DFT results

formula & space group & method & result \\
\hline
Ba2O6PbPu & Fm-3m, #225 & r2SCAN meta-GGA & electron density-of-states effective mass 3.6 m_0; effective density of states in the conduction band at 300 K 1.7e+20 cm^-3; E(next same-spin CB) − E(lowest CB) 0.33 eV; hole DOS mass mdh 30 m_0; effective density of states in the valence band at 300 K 4.1e+21 cm^-3; energy offset ΔE to the next same-spin valence band 0.00 eV \\
C10H10N2O4 & P2_1/c, #14 & r2SCAN+rVV10 shifted to the HSE06 gap & direct absorption onset at α = 1 μm⁻¹ 3.79 eV; computed absorption edge offset above Eg 0.37 eV; direct absorption onset at α = 10 μm⁻¹ 4.13 eV; direct optical absorption coefficient α at λ = 589 nm 0.00 per μm; maximum theoretical PV efficiency for a 0.5-micrometer-thick absorber (direct absorption only) 0.5 % \\
Cu5Pt5Y2 & Pmmm, #47 & r2SCAN meta-GGA & absorptive part ε2 of the interband dielectric function averaged from 800 to 2500 nm 41 \\
CoSn4 & Ccce, #68 & r2SCAN meta-GGA & Co-site Vzz 1.46 ×10²¹ V/m²; EFG asymmetry parameter η at the Co site 0.11; magnitude of CQ(Co) 14.8 MHz; frequency of the uppermost Co NQR line 3.16 MHz; Sn-site Vzz 13.4 ×10²¹ V/m²; EFG asymmetry parameter η at the Sn site 0.66 \\
NbO12P3Ta & R3c, #161 & HSE06 hybrid DFT & computed minimum direct band gap 1.61 eV \\
Ag2Ni2O6Rh & C2/m, #12 & r2SCAN+U & Rh-site Vzz 4.14 ×10²¹ V/m²; EFG asymmetry parameter η at the Rh site 0.75 \\
InP2Se6Tl & P-1, #2 & r2SCAN+rVV10 & energy above the ground-state hull 0.0 meV atom⁻¹; crystal binding energy relative to isolated atoms 3.20 eV/atom; calculated density 5.33 g cm⁻³; formation energy per atom including spin-orbit coupling -0.354 eV/atom \\
MgMnO4 & C222_1, #20 & r2SCAN+U & interband imaginary permittivity ε″ at 0.5 eV 21; interband imaginary permittivity ε″ at 0.75 eV 1.7; interband imaginary permittivity ε″ at 1 eV 0.19; interband imaginary permittivity ε″ at 1.25 eV 0.11; interband imaginary permittivity ε″ at 1.5 eV 0.58; interband imaginary permittivity ε″ at 2 eV 2.1 \\
YInSn2Br8 & P2/m & r2SCAN+rVV10 & 4d-projected electron count per Y site in the occupied bands 1.7; 5s-projected electron count per In site in the occupied bands 1.9; In 5s-band center vs. VBM (occupied states) -2.45 eV; 5p-projected electron count per In site in the occupied bands 0.9; 5s-projected electron count per Sn site in the occupied bands 2.0; Sn 5s-band center vs. VBM (occupied states) -5.78 eV \\
Ca8Ir2Sr & C2/m, #12 & r2SCAN meta-GGA & Sr-site Vzz -1.15 ×10²¹ V/m²; EFG asymmetry parameter η at the Sr site 0.92; magnitude of CQ(Sr) 8.46 MHz; frequency of the uppermost Sr NQR line 1.31 MHz \\
CaAu2Si2 & I4/mmm & r2SCAN meta-GGA & absorption cross section per unit volume of a small sphere in water from 400 to 700 nm 15 μm²/μm³; absorption cross section per unit volume of a small sphere in water from 700 to 1350 nm 8.7 μm²/μm³ \\
FeHfIn5 & P4/mmm, #123 & r2SCAN meta-GGA & 5p-projected electron count per In site in the occupied bands 2.1; normalized first moment of the occupied In 5p projected density of states about EF -3.92 eV \\
Ir5PdW2 & Amm2, #38 & r2SCAN meta-GGA & product of resistivity and electron mean free path along the least favourable axis 15.9 ×10⁻¹⁶ Ω m² \\
Ga3La2Ni4Sn & P-4m2, #115 & r2SCAN meta-GGA & 5d-projected electron count per La site in the occupied bands 2.2; normalized first moment of the occupied La 5d projected density of states about EF -2.64 eV; 4f-projected electron count per La site in the occupied bands 0.2; normalized first moment of the occupied La 4f projected density of states about EF -1.67 eV; 3d-projected electron count per Ni site in the occupied bands 8.9; normalized first moment of the occupied Ni 3d projected density of states about EF -1.82 eV \\
AgCuAsS4 & I-4 & HSE06 hybrid DFT & computed minimum direct band gap 0.77 eV \\
Bi2LaRb3S6 & C2/m, #12 & r2SCAN+rVV10 & VB1–VB2 splitting 0.17 eV \\
C8H5ClN4 & P-1, #2 & r2SCAN+rVV10 & hole mass mh at 16 degrees from [110] 0.80 m_0; hole effective mass at 29 degrees from the crystallographic a direction 14 m_0 \\
C4NbScTa2 & P2/m, #10 & r2SCAN meta-GGA & magnitude of CQ(Nb) 19.8 MHz; frequency of the uppermost Nb NQR line 3.27 MHz \\
Se3V2 & C2/c, #15 & r2SCAN meta-GGA & ΔHf -0.97 eV/atom \\
Bi2La6NO & Fm-3m, #225 & r2SCAN+rVV10 & average Bader volume of La 24.7 Å³; average Bader volume of Bi 43.0 Å³; average Bader volume of O 12.5 Å³; average Bader volume of N 14.0 Å³ \\
Br2Cl4Cs2W & I4/mmm, #139 & r2SCAN+U+rVV10 & electron band mass 3.00 m_0 \\
Ag6Sr2Zn & P-3m1, #164 & r2SCAN meta-GGA & product of resistivity and electron mean free path along the least favourable axis 24.9 ×10⁻¹⁶ Ω m² \\
MgScZn2 & Cmcm, #63 & r2SCAN meta-GGA & absorption cross section per unit volume of a small sphere in water from 400 to 700 nm 19 μm²/μm³; absorption cross section per unit volume of a small sphere in water from 700 to 1350 nm 5.7 μm²/μm³ \\
Cu3La2RuSn4 & P-4m2, #115 & r2SCAN meta-GGA & logarithmic volume derivative of the magnetic moment 2.59; bulk modulus −V(∂P/∂V) 89.0 GPa \\